{"formula": "La3Ni4P4 (lanthanum nickel phosphide)", "sg": "Immm", "xc": "r2SCAN", "magnetic moment [μB per atom]": 0.00}
{"formula": "intermetallic Y5Ir2", "sg": "C2/c", "xc": "r2SCAN", "magnetic moment [μB per atom]": 0.00}
{"formula": "intermetallic Mg2ZrSn", "sg": "P4/nmm", "xc": "r2SCAN", "magnetic moment [μB per atom]": 0.00}
{"formula": "SrTi2O5 (strontium titanium oxide)", "sg": "C2", "xc": "r2SCAN", "magnetic moment [μB per atom]": 0.00}
{"formula": "cerium tetraboride (CeB4)", "sg": "P4/mbm", "xc": "PBEsol", "magnetic moment [μB per atom]": 0.00}
{"formula": "La2AlTe", "sg": "Cmcm", "xc": "r2SCAN", "remark": "the magnetic order is undecided", "magnetic moment [μB per atom]": 0.00}
{"formula": "Pb3Ge (lead germanide)", "sg": "P-4m2", "xc": "r2SCAN+rVV10", "magnetic moment [μB per atom]": 0.00}
{"formula": "K3NaSn3Se8", "sg": "P4/nbm", "xc": "r2SCAN+rVV10", "magnetic moment [μB per atom]": 0.00}